Computed values

Calculations on CsTiAt3 in P63/mmc with hybrid DFT (HSE06) yield a calculated direct gap Eg^dir of 2.33 eV and a calculated fundamental gap including spin–orbit effects of 2.20 eV.
With hybrid DFT (HSE06), we obtain for SrGeF6 in R-3 a calculated direct gap Eg^dir of 8.94 eV and a calculated fundamental gap including spin–orbit effects of 8.79 eV.